DFT results

At the transition-state theory on rev-vdW-DF2//r²SCAN+rVV10 level, the reaction O-H* + TiCl4 → O-TiCl3* + HCl (first ligand exchange) on TiN(111), with a full layer of O in the places of the next N, and H on one O in three (0.93 nm² cell) (remark: r2SCAN+rVV10 missed its lab check on barriers; a structure isn't fully relaxed) shows a log10 of the rate constant in s⁻¹ from the adsorbed state at 400 °C of 10.6.